DFT results

| compound | space group | theory | E_f [eV/atom] |
|---|---|---|---|
| La2LuAlSi2O10 | No. 2 | DFT (r2SCAN) | -3.47 |